Calculated properties

(100)-oriented Ag<sub>16</sub>Ge<sub>7</sub>O<sub>24</sub>C surface in P1 by r²SCAN => surface energy σ 0.63 J/m2
(101)-oriented GaKSb<sub>4</sub> surface in Pnma by r2SCAN+rVV10 => surface energy σ 0.58 J/m2
(101)-oriented Al<sub>2</sub>MgS<sub>4</sub> surface in Imma by r²SCAN => surface energy σ 0.48 J/m2
(111)-oriented Sn<sub>3</sub>CuBa<sub>2</sub> surface in Fmmm by r²SCAN => surface energy σ 0.56 J/m2